silicon dangling bond with C_2O back-bonds near the interface of a SiO2 layer on 3C-SiC(001), 0.8 Å into the 3C-SiC from interface 1 by r2SCAN (remark: one site in one model; the same calculation in HSE06 failed its lab check) => transition level above valence band of 3C-SiC (+1/0) 1.30 eV